crystal, space group, theory, formation energy [eV/atom]
TaNb2O7F, Cmmm, r2SCAN meta-GGA, -3.02
Li₂CuPdO₄, #10, r2SCAN meta-GGA, -1.23